Li2TlICl2 in I-42m by LDA → volume per atom 24.5 A^3/atom